Relaxed structures from a DFT study of CH3N(CH3)CH2CHCH2 adsorbed on Al-terminated Ni2Al3(10-11)

They can include metastable forms and reference structures, such as a clean host or a free molecule. Learned potentials proposed many of the starting structures, and made any amorphous part.

A slab (Al60C5H11NNi30), relaxed in rev-vdW-DF2 with the first 50 atoms held:
107
Lattice="11.7163 0 0 -5.5533 10.3166 0 0 0 25" pbc="T T F"
Al 5.361 1.13 6
Al 1.908 3.193 6
Al -1.546 5.256 6
Al 6.716 7.32 6
Al 3.262 9.383 6
Al 2.685 0.572 6.107
Al 8.154 1.882 6.054
Al -0.769 2.635 6.107
Al 4.7 3.946 6.054
Al 7.493 4.698 6.107
Al 1.246 6.009 6.054
Al 4.039 6.762 6.107
Al -2.208 8.072 6.054
Al 0.585 8.825 6.107
Al 6.055 10.136 6.054
Ni 9.837 0.777 7.418
Ni 6.383 2.841 7.418
Ni 2.929 4.904 7.418
Ni -0.524 6.967 7.418
Ni -3.978 9.031 7.418
Ni 7.162 0.221 7.528
Ni 3.708 2.284 7.528
Ni 0.254 4.348 7.528
Ni -3.2 6.411 7.528
Ni 5.063 8.474 7.528
Al 2.598 0.427 8.839
Al -0.856 2.49 8.839
Al 7.407 4.553 8.839
Al 3.953 6.617 8.839
Al 0.499 8.68 8.839
Al 5.391 1.179 8.892
Al 8.184 1.932 8.946
Al 1.937 3.243 8.892
Al 4.73 3.995 8.946
Al -1.517 5.306 8.892
Al 1.276 6.059 8.946
Al 6.746 7.369 8.892
Al -2.178 8.122 8.946
Al 3.292 9.433 8.892
Al 6.085 10.185 8.946
Ni 7.074 0.074 10.257
Ni 3.62 2.138 10.257
Ni 0.166 4.201 10.257
Ni -3.287 6.264 10.257
Ni 4.975 8.328 10.257
Ni 0.945 1.582 10.366
Ni 9.207 3.645 10.366
Ni 5.753 5.708 10.366
Ni 2.299 7.771 10.366
Ni -1.155 9.835 10.366
Al 8.137 1.809 11.625
Al 4.661 3.854 11.647
Al 1.194 5.932 11.64
Al -2.274 8.023 11.628
Al 1.966 3.299 11.72
Al 7.43 4.569 11.713
Al -1.499 5.375 11.737
Al 3.98 6.664 11.73
Al 6.782 7.41 11.74
Al 0.501 8.7 11.705
Al 3.308 9.487 11.75
Al 5.992 10.037 11.705
Al 2.634 0.493 11.788
Al 5.444 1.215 11.757
Al -0.828 2.535 11.766
Ni 0.838 1.4 13.213
Ni 2.98 4.978 13.216
Ni 5.637 5.526 13.194
Ni 2.189 7.575 13.197
Ni -3.972 9.126 13.223
Ni -1.279 9.642 13.24
Ni 9.919 0.835 13.285
Ni 6.443 2.935 13.254
Ni 9.094 3.423 13.275
Ni -0.471 7.066 13.261
Al 7.916 1.449 14.315
Al -2.455 7.731 14.345
Al 5.26 1.162 14.439
Al 1.923 3.145 14.362
Al 4.547 3.703 14.444
Al 7.551 4.845 14.44
Al -1.511 5.215 14.397
Al 1.095 5.718 14.416
Al 6.569 7.408 14.404
Al 0.693 8.978 14.423
Al 3.418 9.268 14.413
Al 4.015 6.712 14.532
Al 2.653 0.453 14.73
Al -0.788 2.592 14.651
Al 6.033 10.08 14.761
C -3.501 10.277 16.616
C 0.525 0.209 16.676
H -3.276 9.204 16.748
H 9.612 0.628 16.827
H 1.191 2.254 16.829
N -0.892 2.37 16.784
H 8.72 2.178 16.959
C 0.352 1.631 17.192
H -1.779 4.259 17.186
H 0.009 4.256 17.154
C 9.631 1.635 17.259
H 2.594 0.494 17.421
H 6.199 9.825 17.379
C -0.879 3.69 17.464
H 0.398 1.659 18.301
H 9.652 1.56 18.361
H -0.863 3.543 18.558

A slab (Al60C5H11NNi30), relaxed in rev-vdW-DF2 with the first 50 atoms held:
107
Lattice="11.7163 0 0 -5.5533 10.3166 0 0 0 25" pbc="T T F"
Al 5.361 1.13 6
Al 1.908 3.193 6
Al -1.546 5.256 6
Al 6.716 7.32 6
Al 3.262 9.383 6
Al 2.685 0.572 6.107
Al 8.154 1.882 6.054
Al -0.769 2.635 6.107
Al 4.7 3.946 6.054
Al 7.493 4.698 6.107
Al 1.246 6.009 6.054
Al 4.039 6.762 6.107
Al -2.208 8.072 6.054
Al 0.585 8.825 6.107
Al 6.055 10.136 6.054
Ni 9.837 0.777 7.418
Ni 6.383 2.841 7.418
Ni 2.929 4.904 7.418
Ni -0.524 6.967 7.418
Ni -3.978 9.031 7.418
Ni 7.162 0.221 7.528
Ni 3.708 2.284 7.528
Ni 0.254 4.348 7.528
Ni -3.2 6.411 7.528
Ni 5.063 8.474 7.528
Al 2.598 0.427 8.839
Al -0.856 2.49 8.839
Al 7.407 4.553 8.839
Al 3.953 6.617 8.839
Al 0.499 8.68 8.839
Al 5.391 1.179 8.892
Al 8.184 1.932 8.946
Al 1.937 3.243 8.892
Al 4.73 3.995 8.946
Al -1.517 5.306 8.892
Al 1.276 6.059 8.946
Al 6.746 7.369 8.892
Al -2.178 8.122 8.946
Al 3.292 9.433 8.892
Al 6.085 10.185 8.946
Ni 7.074 0.074 10.257
Ni 3.62 2.138 10.257
Ni 0.166 4.201 10.257
Ni -3.287 6.264 10.257
Ni 4.975 8.328 10.257
Ni 0.945 1.582 10.366
Ni 9.207 3.645 10.366
Ni 5.753 5.708 10.366
Ni 2.299 7.771 10.366
Ni -1.155 9.835 10.366
Al 8.094 1.827 11.636
Al 1.228 5.928 11.635
Al -2.241 7.985 11.639
Al 5.989 10.059 11.649
Al 2.624 0.469 11.719
Al -0.861 2.514 11.707
Al 1.955 3.296 11.734
Al 4.642 3.847 11.695
Al 6.79 7.433 11.696
Al 0.523 8.688 11.708
Al 5.427 1.217 11.759
Al 7.436 4.602 11.766
Al -1.468 5.345 11.754
Al 3.995 6.684 11.791
Al 3.297 9.495 11.761
Ni 0.83 1.396 13.182
Ni 2.992 4.963 13.223
Ni 5.645 5.524 13.198
Ni -3.926 9.128 13.218
Ni -1.262 9.644 13.187
Ni 9.889 0.871 13.261
Ni 6.406 2.93 13.282
Ni 9.05 3.452 13.279
Ni -0.466 7.057 13.258
Ni 2.204 7.556 13.267
Al 6.665 7.329 14.315
Al 5.251 1.165 14.44
Al 7.914 1.49 14.355
Al -0.691 2.76 14.427
Al 1.982 3.132 14.397
Al -1.637 5.284 14.426
Al 1.052 5.648 14.371
Al -2.382 7.822 14.412
Al 0.672 8.959 14.431
Al 3.359 9.29 14.445
Al 2.689 0.585 14.5
Al 5.928 9.901 14.451
Al 4.608 3.82 14.656
Al 7.413 4.675 14.675
Al 3.998 6.631 14.758
C 4.621 4.431 16.601
C 4.111 5.894 16.662
N 7.228 4.583 16.823
H 8.189 2.689 16.954
H 6.703 6.64 17.027
H 3.862 3.772 17.064
H 9.281 4.097 17.105
H 3.086 5.919 17.072
H -3.268 6.293 17.12
H 5.99 2.941 17.258
C 5.896 4.038 17.325
H 4.709 6.539 17.327
C 8.291 3.701 17.372
C 7.452 5.934 17.406
H 5.868 4.299 18.405
H 8.201 3.646 18.471
H 7.372 5.877 18.506

A slab (Al60C5H11NNi30), relaxed in rev-vdW-DF2 with the first 50 atoms held:
107
Lattice="11.7163 0 0 -5.5533 10.3166 0 0 0 25" pbc="T T F"
Al 5.361 1.13 6
Al 1.908 3.193 6
Al -1.546 5.256 6
Al 6.716 7.32 6
Al 3.262 9.383 6
Al 2.685 0.572 6.107
Al 8.154 1.882 6.054
Al -0.769 2.635 6.107
Al 4.7 3.946 6.054
Al 7.493 4.698 6.107
Al 1.246 6.009 6.054
Al 4.039 6.762 6.107
Al -2.208 8.072 6.054
Al 0.585 8.825 6.107
Al 6.055 10.136 6.054
Ni 9.837 0.777 7.418
Ni 6.383 2.841 7.418
Ni 2.929 4.904 7.418
Ni -0.524 6.967 7.418
Ni -3.978 9.031 7.418
Ni 7.162 0.221 7.528
Ni 3.708 2.284 7.528
Ni 0.254 4.348 7.528
Ni -3.2 6.411 7.528
Ni 5.063 8.474 7.528
Al 2.598 0.427 8.839
Al -0.856 2.49 8.839
Al 7.407 4.553 8.839
Al 3.953 6.617 8.839
Al 0.499 8.68 8.839
Al 5.391 1.179 8.892
Al 8.184 1.932 8.946
Al 1.937 3.243 8.892
Al 4.73 3.995 8.946
Al -1.517 5.306 8.892
Al 1.276 6.059 8.946
Al 6.746 7.369 8.892
Al -2.178 8.122 8.946
Al 3.292 9.433 8.892
Al 6.085 10.185 8.946
Ni 7.074 0.074 10.257
Ni 3.62 2.138 10.257
Ni 0.166 4.201 10.257
Ni -3.287 6.264 10.257
Ni 4.975 8.328 10.257
Ni 0.945 1.582 10.366
Ni 9.207 3.645 10.366
Ni 5.753 5.708 10.366
Ni 2.299 7.771 10.366
Ni -1.155 9.835 10.366
Al 8.094 1.8 11.628
Al 4.658 3.861 11.63
Al 1.212 5.929 11.629
Al 6.011 10.047 11.64
Al 2.591 0.425 11.693
Al -0.858 2.51 11.703
Al -1.447 5.359 11.707
Al 3.967 6.631 11.703
Al -2.283 7.98 11.69
Al 0.503 8.687 11.686
Al 5.407 1.206 11.767
Al 1.961 3.275 11.778
Al 7.451 4.613 11.775
Al 6.752 7.413 11.826
Al 3.312 9.472 11.777
Ni 0.807 1.427 13.182
Ni 6.408 2.895 13.222
Ni 9.056 3.435 13.213
Ni 5.678 5.519 13.198
Ni 2.205 7.574 13.194
Ni -1.261 9.667 13.2
Ni 9.902 0.85 13.259
Ni 2.944 4.998 13.259
Ni -0.489 7.1 13.26
Ni -3.898 9.095 13.305
Al -1.783 5.372 14.31
Al 2.705 0.683 14.399
Al 7.972 1.548 14.382
Al -0.753 2.791 14.44
Al 4.509 3.683 14.375
Al 0.978 5.693 14.37
Al 4.131 6.814 14.428
Al 0.678 8.94 14.398
Al 5.916 9.83 14.387
Al 5.328 1.133 14.471
Al 1.867 3.191 14.493
Al 3.305 9.33 14.488
Al 6.843 7.227 14.636
Al 7.388 4.501 14.71
Al -2.262 7.988 14.658
C 6.95 5.087 16.6
C 7.219 6.613 16.609
H 5.871 4.887 16.74
H -2.453 5.973 16.828
N -2.369 8.06 16.779
H -4.112 9.263 16.88
H -0.459 7.173 17.009
H -2.566 10.156 17.051
C -3.097 6.803 17.172
H -0.483 8.96 17.154
H 6.494 7.141 17.257
C -3.103 9.231 17.312
H 7.477 4.556 17.416
C -1.022 8.033 17.398
H -3.103 6.764 18.283
H -3.178 9.155 18.411
H -1.112 7.943 18.495
